First-principles data

compound  symmetry  system  method  remark  volume [Å³ per atom]
SnH₂Br₂  C2/c, monoclinic  -  r2SCAN+D3(BJ)  -  23.1
IrWO₄  I4₁md, tetragonal  -  SevenNet-0 (machine-learned potential)  -  11.6
Cu2CdGeTe4  I-42m  -  LDA  -  27.3
RaSnCl₆  R3̄, rhombohedral  -  r2SCAN  -  27.3
Ca₂MnCrF₁₀  P1̄, triclinic  at 6 GPa  r2SCAN  -  12.1
TaNb₂VN₄  Pmm2, orthorhombic  +3% biaxial strain in the (001) plane  r2SCAN+rVV10  -  10.9
Cs2AuH5  I4mm  -2% biaxial strain in the (001) plane  PBEsol+D4  -  21.0
TiPtS₂Se₂  P3̄m1, trigonal  -  rVV10  -  21.2
Li₂CdTe₂  P2₁/m, monoclinic  at 0.5 GPa  r2SCAN  -  26.8
Na₄HClBr₂  P2/m, monoclinic  -  r2SCAN  -  22.6
MoWO₅  C2/c, monoclinic  -  PBEsol  -  12.0
PtCu₃Al₆  P3m1, trigonal  +2.4% biaxial strain in the (0001) plane  BEEF-vdW  -  16.1
RbGaTe₂  Ama2, orthorhombic  -  PET-MAD-S 1.6 (machine-learned potential)  -  43.8
C₂H₁₂Ga₂N₂  P2₁/c, monoclinic  at 2 GPa  r2SCAN+D3(BJ)  -  8.2
Cd3Hg3Se5Te  C2/m  -  PBEsol  -  23.5
Ag₂SiS₂Se  Imm2, orthorhombic  -  r2SCAN  -  22.5
NbSn₃S₅Se₃  Cm, monoclinic  at 0.5 GPa  PET-MAD-S 1.6 (machine-learned potential)  -  24.6
CH₃SiNO  Pnma, orthorhombic  +2% biaxial strain in the (001) plane  r2SCAN+D3(BJ)  -  12.5
VGeO4  I-4  -  LDA  -  15.6
Ga₂Al₂Se₃S  P3m1, trigonal  at 2 GPa  r2SCAN+D3(BJ)  -  22.6
Rb3ReO4  Imm2  +1.2% uniaxial strain along [001]  MACE-MPA-0+D3(BJ) (machine-learned potential)  doubtful: it relaxed to a cell whose proportions differ from the given one's by over 8%  22.3
PtSSe  R3m  R3m order with 50% unlike pairs  r2SCAN+D3(BJ)  -  20.4
Ba₂SnTiO₆  Fm3̄m, cubic  -  HSE06  -  13.3
CuZrP₂  P4/nmm, tetragonal  -  r2SCAN  -  15.1